DFT results

## 4H-SiC, native silicon interstitial (Si(i)), 4H polytype, charge -2, C1 symmetry, atom: the defect's Si, with 2 C and 4 Si as neighbours
DFT-r2SCAN results
remark: further local modes may be missing
highest local vibrational mode (LVM) frequency with only this atom allowed to move: 625 1/cm
middle principal Einstein frequency of the atom with the rest of the lattice held fixed: 515 1/cm
lowest vibrational wavenumber from the single-atom partial Hessian (all other atoms frozen): 359 1/cm

## m-HfO2, carbon–lutetium defect pair (CO–LuHf), charge +2, at a 3-fold site of O, C1 symmetry, atom: the defect's C, with 2 O, 2 Hf and 1 Lu as neighbours
DFT-r2SCAN results
highest local vibrational mode (LVM) frequency with only this atom allowed to move: 880 1/cm
middle principal Einstein frequency of the atom with the rest of the lattice held fixed: 739 1/cm
lowest vibrational wavenumber from the single-atom partial Hessian (all other atoms frozen): 472 1/cm

## Si, germanium–nitrogen defect pair (GeSi–NSi), charge +1, C3v symmetry, atom: the defect's N, with 3 Si and 1 Ge as neighbours
DFT-r2SCAN results
remark: may depend on the cell's size and k-points
highest local vibrational mode (LVM) frequency with only this atom allowed to move: 473 1/cm
middle principal Einstein frequency of the atom with the rest of the lattice held fixed: 468 1/cm
lowest vibrational wavenumber from the single-atom partial Hessian (all other atoms frozen): 344 1/cm

## beta-Si3N4 [P63/m], interstitial Si, charge -2, Cs symmetry, atom: the defect's Si, with 2 N and 4 Si as neighbours
RPBE at r2SCAN's lattice results
highest local vibrational mode (LVM) frequency with only this atom allowed to move: 410 1/cm

## α-quartz SiO2 [P3_221], nitrogen–phosphorus defect pair (NO–PSi), charge 0, C1 symmetry, atom: the defect's P, with 1 N and 3 O as neighbours
DFT-r2SCAN results
highest local vibrational mode (LVM) frequency with only this atom allowed to move: 836 1/cm
middle principal Einstein frequency of the atom with the rest of the lattice held fixed: 681 1/cm
lowest vibrational wavenumber from the single-atom partial Hessian (all other atoms frozen): 652 1/cm